First-principles data

(10-10) delafossite CuLaO2 surface (R-3m), 6.7 Å film by WC (remark: doubtful: it includes the strain energy of another functional's geometry) -> surface formation energy 1.42 J/m²
(11-20) rhombohedral Nb2Ta2C3 surface (R3m), 7.8 Å film by PBEsol -> surface formation energy 3.63 J/m²
(11-20) trigonal InAuTe2 surface (P3m1), 6.8 Å film by PET-MAD-S 1.6 (machine-learned potential) -> surface formation energy 0.21 J/m²
TiHfCN (P4/mmm), (110) surface, 4.4 Å film by PBE -> surface formation energy 1.60 J/m²
(100) orthorhombic AuCoSi2 surface (Pmn21), 7.0 Å film by r²SCAN (remark: doubtful: it includes the strain energy of another functional's geometry) -> surface formation energy 1.42 J/m²
L12 FePd3 (Pm-3m), (111) surface, 4.4 Å film by MEAM (force field) -> surface formation energy 1.77 J/m²
Zn2SSe (Pmc21), (010) surface, 6.8 Å film by PBEsol (remark: doubtful: it includes the strain energy of another functional's geometry) -> surface formation energy 0.46 J/m²
(10-10) trigonal Hf2CN surface (P-3m1), 5.5 Å film by PBEsol -> surface formation energy 2.70 J/m²
monoclinic yttrium scandate (YScO3) (P21/m), (010) face, 3.7 Å film by PET-OMat-S (machine-learned potential) -> surface formation energy 0.94 J/m²
(11-20) trigonal AlCuNi surface (P3m1), 6.6 Å film by PBE (remark: doubtful: it includes the strain energy of another functional's geometry) -> surface formation energy 1.72 J/m²
NiSi (Pmmn), (010) surface, 9.8 Å film by PBEsol -> surface formation energy 1.91 J/m²
RuCoAl2 (P4/mmm), (110) surface, 10.3 Å film by PBEsol -> surface formation energy 2.47 J/m²
(010) orthorhombic TaTiSi4 surface (Amm2), 3.5 Å film by PBEsol -> surface formation energy 2.25 J/m²
(110) rock salt indium(III) phosphide surface, 5.8 Å film by rSCAN (remark: doubtful: it includes the strain energy of another functional's geometry) -> surface formation energy 0.82 J/m² [experiment: InP (F-43m): surface energy 0.86 J/m² ((110) face, fracture surface energy)]
(11-20) trigonal ordered CdS0.5Se0.5 surface (P3m1), 4.3 Å film by PBE -> surface formation energy 0.22 J/m²
(10-10) trigonal AlInCu2O4 surface (P-3m1), 8.0 Å film by LDA (remark: doubtful: it includes the strain energy of another functional's geometry) -> surface formation energy 0.79 J/m²
(100) tetragonal ordered In0.6Ga0.4P surface (I-4m2), 4.1 Å film by PBE+D3 (remark: doubtful: it includes the strain energy of another functional's geometry) -> surface formation energy 0.66 J/m²
(11-20) rhombohedral ordered Hg0.5Zn0.5Se surface (R3m), 8.5 Å film by PBE -> surface formation energy 0.16 J/m²
gallium(III) arsenide (GaAs), (110) face, 10.0 Å film by revPBE (remark: doubtful: it includes the strain energy of another functional's geometry) -> surface formation energy 0.47 J/m² [experiment: surface energy 0.87 J/m² ((110) face, fracture energy, fracture experiments)]
(110) α′-FeCo surface, 7.9 Å film by SevenNet-0 (machine-learned potential) -> surface formation energy 1.96 J/m²
(100) tetragonal GaInTe5 surface (I-4), 4.0 Å film by PBEsol -> surface formation energy 0.28 J/m²
Co4Pt2Ni (C2/m), (100) surface, 12.7 Å film by EAM (force field) -> surface formation energy 2.43 J/m²
(010) orthorhombic AuLa surface (Cmcm), 17.0 Å film by revPBE -> surface formation energy 0.86 J/m²
(11-20) rhombohedral TiSiC2 surface (R3m), 9.6 Å film by PBEsol (remark: doubtful: it includes the strain energy of another functional's geometry) -> surface formation energy 2.07 J/m²
(001) monoclinic FeMnGe2 surface (P21), 4.7 Å film by PET-OMat-S (machine-learned potential) -> surface formation energy 1.04 J/m²
(010) orthorhombic GaInAl2Te3Se surface (Immm), 8.8 Å film by PET-OMat-S (machine-learned potential) -> surface formation energy 0.17 J/m²
(101) L10 FeNi surface, 8.1 Å film by PET-OMat-S (machine-learned potential) -> surface formation energy 2.15 J/m²
(001) B1 hafnium monocarbide surface, 11.6 Å film by r²SCAN (remark: doubtful: it includes the strain energy of another functional's geometry) -> surface formation energy 1.88 J/m² [experiment: HfC (phase not stated): mean surface energy 1.825 J/m² (1773 K, multiphase equilibrium)]
(11-20) trigonal InBPAs surface (P3m1), 7.4 Å film by PET-OMat-S (machine-learned potential) -> surface formation energy 0.23 J/m²
MoGaAs (I4mm), (100) surface, 8.2 Å film by PBEsol -> surface formation energy 2.06 J/m²
(100) monoclinic ordered Zr0.4Ti0.6N surface (C2/m), 18.0 Å film by PBE -> surface formation energy 2.55 J/m²
(100) monoclinic CdPdHf4 surface (C2/m), 5.9 Å film by PBEsol (remark: doubtful: it includes the strain energy of another functional's geometry) -> surface formation energy 3.04 J/m²